First-principles data

Compound; Symmetry; System; Method; Remark; Result
NaBaTiBiO6; F-43m, cubic; (001) in-plane biaxial strain of -0.5%; SevenNet-0+D3(BJ) (machine-learned potential); -; "strain energy per atom 0.641 meV per atom; direction-averaged in-plane stress σip (positive for tension) -1.533 GPa"
In2AlGaSe6; R3m; -1.5% uniaxial strain along [11-20]; r2SCAN+D3(BJ); -; V/N 25.2 Å³ per atom
MgVRh4Ga2; P4/mmm, tetragonal; -; r2SCAN+SOC; -; "density of states N(E) averaged over approximately EF ± 0.2 eV 0.461 states/eV per atom; largest single-site spin moment (m_max) 1.000 μ_B; maximum on-site orbital magnetic moment (absolute value) 0.005 μ_B"
ScSnN; P-6m2; -; rMS-RPBEl; doubtful: it includes the strain energy of another functional's geometry; formation energy from the elements -0.65 eV per atom